Calculated properties

Within r²SCAN, n = 3 Ruddlesden–Popper Ti<sub>3</sub>Sr<sub>4</sub>O<sub>10</sub> (+1.6% biaxial strain in the (110) plane, other dimensions held) is found to have an E<sub>strained</sub> − E<sub>unstrained</sub> of 7.530 meV atom⁻¹ and a mean in-plane stress (negative in compression) of 5.716 GPa. ordered Ga<sub>0.25</sub>Al<sub>0.75</sub>P<sub>0.5</sub>Sb<sub>0.5</sub> (space group P-4m2, No. 115) (+2% uniaxial strain along [001], other dimensions held) was studied in rev-vdW-DF2, where its E<sub>strained</sub> − E<sub>unstrained</sub> equals 2.874 meV atom⁻¹ and its σ (uniaxial, tension positive) equals 1.811 GPa. Pb<sub>5</sub>Sn<sub>3</sub>Rh<sub>4</sub> (space group P-43m, No. 215) (+2.4% uniaxial strain along [110], other dimensions held) was studied in SevenNet-l3i5 (machine-learned potential), where its E<sub>strained</sub> − E<sub>unstrained</sub> equals 3.932 meV atom⁻¹ and its σ (uniaxial, tension positive) equals 2.137 GPa. ordered Si<sub>0.5</sub>Ge<sub>0.5</sub> (space group P-6m2, No. 187) (+3.6% shear strain between [0001] and [11-20]) was studied in PET-OMat-S (machine-learned potential), where its E<sub>strained</sub> − E<sub>unstrained</sub> equals 4.118 meV atom⁻¹ and its shear stress component equals 1.654 GPa. Within rVV10, LaH<sub>2</sub>I (space group P-3m1, No. 164) (+5.4% shear strain between [11-20] and [0001]) is found to have an E<sub>strained</sub> − E<sub>unstrained</sub> of 1.683 meV atom⁻¹ and a shear stress component of 0.415 GPa. GaIn<sub>2</sub>P<sub>3</sub> (space group P3m1, No. 156) (-2.25% biaxial strain in the (0001) plane, other dimensions held) was studied in PBEsol+D3(BJ), where its E<sub>strained</sub> − E<sub>unstrained</sub> equals 14.82 meV atom⁻¹ and its mean in-plane stress (negative in compression) equals -4.571 GPa. Within DFT-LDA, Ga<sub>5</sub>InSb<sub>6</sub> (space group R3, No. 146) (+2% biaxial strain in the (0001) plane, other dimensions held) is found to have an E<sub>strained</sub> − E<sub>unstrained</sub> of 9.114 meV atom⁻¹ and a mean in-plane stress (negative in compression) of 2.429 GPa. Within r²SCAN, GaBNSb (space group P3m1) (+3.6% biaxial strain in the (0001) plane, other dimensions held) is found to have an E<sub>strained</sub> − E<sub>unstrained</sub> of 32.38 meV atom⁻¹ and a mean in-plane stress (negative in compression) of 8.657 GPa. SiC (space group P3m1, No. 156) (+1.5% biaxial strain in the (11-20) plane) was studied in PET-OMAD-S (machine-learned potential), where its E<sub>strained</sub> − E<sub>unstrained</sub> equals 7.549 meV atom⁻¹ and its mean in-plane stress (negative in compression) equals 7.595 GPa. ZnAs (space group Pbca) (-1.6% uniaxial strain along [010]) was studied in PET-MAD-S 1.6 (machine-learned potential), where its E<sub>strained</sub> − E<sub>unstrained</sub> equals 1.865 meV atom⁻¹ and its σ (uniaxial, tension positive) equals -1.883 GPa. Al<sub>3</sub>NPAs (space group P3m1, No. 156) (+1% biaxial strain in the (11-20) plane) was studied in r²SCAN, where its E<sub>strained</sub> − E<sub>unstrained</sub> equals 1.852 meV atom⁻¹ and its mean in-plane stress (negative in compression) equals 1.717 GPa. Within GFN1-xTB (tight binding), ordered AlP<sub>0.5</sub>As<sub>0.5</sub> (space group P3m1, No. 156) (-1.2% biaxial strain in the (0001) plane) is found to have an E<sub>strained</sub> − E<sub>unstrained</sub> of 2.991 meV atom⁻¹ and a mean in-plane stress (negative in compression) of -1.907 GPa.